Computed values

Al3MnLa3Ge2 in P-62m by DFT-r2SCAN => main component V_zz of the EFG tensor at Ge -12.4 ×10²¹ V/m², electric field gradient asymmetry η at the germanium nucleus 0.00, magnitude of e²qQ/h at the Ge site 58.7 MHz, max. NQR freq. (Ge) 9.79 MHz